First-principles data

With r²SCAN, we obtain for tetragonal Sc$_2$MgIr$_5$B$_2$ (P4/mbm) a volume of 13.5 Å³/atom.

With r²SCAN, we obtain for YNbAl4 (F-43m) a volume of 17.8 Å³/atom.

With r²SCAN+rVV10, we obtain for monoclinic thiophosphoryl trifluoride (P2$_1$/c) a volume of 18.1 Å³/atom.

Calculations on TaV (P63/mmc) with r²SCAN yield a volume of 15.8 Å³/atom.